Calculated properties

formula & space group & system & method & remark & result \\
\hline
reaction Ti(cyclo[CCHCHCHCH])(Cp)* → Ti(Cp)* + cyclo[CCHCHCHCH]* on Si/Ti-terminated Ti5Si3(0001) & - & - & harmonic transition-state theory on rev-vdW-DF2 & this method missed its lab check on barriers; the program warned about an electronic state; the path may rise further; only an estimate, as no saddle converged & log10(k$_{rev}$/s⁻¹) at 300 °C, per site at unit coverages 7.3 \\
bare (111)-oriented iridium surface & - & ordered monolayer of the amine C4H11N (R-NH2 → RNH2*, R = butyl) & optB88-vdW on rev-vdW-DF2 geometries & not checked against measurements; a thicker slab probably binds a little more strongly; a small difference, which magnifies errors & grafting energy per additional molecule between grafting densities of 3.93 and 4.49 nm⁻² (negative = favourable) -0.9 eV; grafting energy per additional molecule between grafting densities of 4.49 and 5.24 nm⁻² (negative = favourable) -0.8 eV \\
vanadium on W's site in free-standing monolayer WSi2N4 & - & - & DFT-HSE06 & such values missed their lab check & acceptor level (0/-1) above E$_v$ 0.70 eV; acceptor level (0/-1) below E$_c$ 1.94 eV; (0/-1) charge transition level relative to the vacuum level -4.78 eV \\
•N≡Ga3 dangling bond with an added F, near the interface of SiO$_2$ on polar-face GaN & - & at a depth of 1.1 Å in GaN, measured from interface 2 between its N face (000-1) and SiO$_2$ & HISS & one site in one model; a lower structure may be missing; the passivant doesn't stay bonded at the defect; the defect moves or rebonds away from this site; a nearby site is lower; a lower state of another sort isn't counted; the same calculation in HSE06 missed its lab check & energy of the 0/-1 transition level relative to the valence-band edge of GaN 1.49 eV \\
monoclinic ZrO2 & P21/c & Mg on Zr's site next to Ta on Zr's site, in its lowest form at each charge & DFT-HSE06 & its two charges lie on unlike sites or axes; not checked against measurements & double acceptor level (-1/-2) above E$_v$ 5.01 eV; dε(-1/-2)/dP, referenced to the VBM 11 meV/GPa; rate of change with pressure of E$_C$ − E$_T$ for the (-1/-2) level -15 meV/GPa \\
amorphous Ga$_2$O$_3$ & - & Ga atom (bonded to 4 O; 2.66 Å from the defect) at an O vacancy holding two H (charge 0; as two H on metals; the missing O was bonded to 3 Ga; nearest metals Ga at 1.9 Å, Ga at 2.2 Å, Ga at 2.6 Å, Ga at 2.7 Å and Ga at 2.9 Å) & DFT-r2SCAN & such values missed their lab check; a learned potential made the glass & gallium-71 quadrupolar coupling C_Q -10.4 MHz; EFG tensor asymmetry 0.88 \\
aqueous Ge–O cleavage reaction between F⁻ and Ge(OH)F$_2$-OSiH$_3$ (a molecular model of the oxide of SiGe) & - & 3 additional explicit H₂O, etchant at 1 mol L⁻¹, associative reaction path & r2SCAN-D4/SMD//B3LYP-D4 & this method missed its lab check; in ωB97M-V/SMD it lies below a neighboring minimum, so is no barrier from that side & Gibbs free energy of the second transition state (H transfer) relative to the separated reactants at 25 °C -26.2 kJ/mol; ΔG$_{TS4}$ relative to the sum of the isolated reactants (H transfer, T = 25 °C) -27.8 kJ/mol \\
amorphous In-Ga-Zn oxide (In:Ga:Zn = 1:1:2) & - & O atom (bonded to 1 In and 2 Ga; 2.63 Å from the defect) at an O vacancy with one H 2.1 Å away (charge -1; as H on metal; the missing O was bonded to 2 Ga and 1 Zn; the metals nearest to the vacant site are Ga at 1.4 Å, Ga at 1.4 Å, Zn at 2.1 Å, In at 3.1 Å and Zn at 3.1 Å) & DFT-r2SCAN & such values missed their lab check; a learned potential made the glass; metals trap two of the electrons, and in HSE06 such forms are almost never as stable as charge +1 & NQCC C_Q for ¹⁷O 5.87 MHz; EFG tensor asymmetry 0.20 \\
Pca2_1 ZrO$_2$ (001) slab in vacuum (6 cation layers) & - & polar c axis, 1×2 cell, 2 OH⁻ on the P+ face and 2 H⁺ on the P− face, 2 Sm_Zr + 1 V_O per 53 Å² cell, Sm in the outermost cation layer of the P+ face & r2SCAN on r2SCAN+rVV10 geometries & not checked against measurements; includes a lasting rearrangement of the host; sensitive to the arrangement of H & doping-induced change in the vacuum level difference (positive polar surface minus negative polar surface) -0.21 eV \\
wurtzite GaN & P6$_3$mc & $\mathrm{H_{i}}$-$\mathrm{Sn_{Ga}}$ associate, total spin moment of 1 μB in the +1 charge state and 0 μB in the 0 charge state, with a metastable structure in the +1 charge state & DFT-r2SCAN & one charge is never the lowest (negative U); such energies were too low in their lab check & vertical luminescence energy for conduction-band electron capture, initial defect charge +1 0.78 eV; vertical photoionisation energy for hole release from charge state +1 1.58 eV \\
AlN(10-10) with adsorbed NH$_2$ (one per top Al) and H (one per top N) & - & reaction N-AlEt2* + NH2 → N-AlEt(NH2)* + Et (ligand's substitution by a radical; following N-H* + AlEt3 → N-AlEt2* + C2H6; the grafted Al is bonded to one N and one NH2 of the surface), in-plane supercell area 0.93 nm² & HSE06-D3(BJ)//r2SCAN+rVV10 & not checked against measurements & overall reaction energy, from separated reactants to separated products -1.55 eV \\
O dangling bond (backed by two Al) with F in place of the O near the interface of amorphous Al2O3 on monolayer MoS2 & - & a-Al$_2$O$_3$ side of interface 2, d = 2.1 Å & HISS & one site in one model; not checked against measurements & passivation reaction energy (negative if exothermic) exchanging atoms with F2 molecules and O2 molecules (Fermi level at mid-gap of monolayer MoS2) -3.30 eV \\
OH-terminated α-cristobalite SiO$_2$(101) bearing 4.9 single Si–OH groups per square nanometer & - & Br atom (in BBr2; bonded to B; one of 2 alike) of the adsorbed product of the step O-H* + BBr3 → O-BBr2* + HBr, adsorbed at a surface density of 0.61 × 10¹⁴ per cm² & r2SCAN ΔSCF on r2SCAN+rVV10 geometries & not checked against measurements; the product may have lower forms & Br 3d5/2 core-level shift (CLS) from the line of Br bound to B in gas-phase BBr$_3$ -0.86 eV; Br 3d5/2 CLS in the initial-state approximation, relative to Br bonded to B in isolated BBr$_3$ molecules -0.28 eV; screening contribution to the Br 3d5/2 binding energy shift with respect to Br bound to B in gaseous BBr$_3$ -0.58 eV \\
Ga-Zn-O in the amorphous phase (Ga:Zn at. ratio 5:1) & - & O atom (bonded to 3 Ga at 1.84 to 1.89 Å), pristine, quenched model 6 & LAK on r2SCAN geometries & such values missed their lab check; a learned potential made the glass & NQCC C_Q for ¹⁷O 5.71 MHz \\
bare Si$_{0.5}$Ge$_{0.5}$(100) with buckled dimers (p(2×2)) & - & etch step (*Ge)2(*SiCl)GeCl → the surface without it + GeCl2(g) (GeCl2 leaving, with its neighbour's Cl; once the site has reacted with 1 Cl2), A$_{cell}$ = 1.22 nm² & RPBE//r2SCAN+rVV10 & r2SCAN+rVV10 missed its lab check on desorption; for the first to leave a perfect terrace; one random arrangement of the alloy & ΔE for the reaction giving separated products 3.28 eV \\
TS of the protolysis SiH$_2$IOH(g) + H$_2$O(g) → SiH$_2$(OH)$_2$(g) + HI(g) & - & singlet PES & ωB97X-D3(BJ) & - & Si-I distance (breaking bond) 2.94 Å; Si-I Mayer bond order (breaking bond) 0.52; H-O distance (breaking bond) 1.02 Å; H-O Mayer bond order (breaking bond) 0.77; r_Si–O (forming bond) 1.81 Å; Si–O Mayer bond order (forming bond) 0.74 \\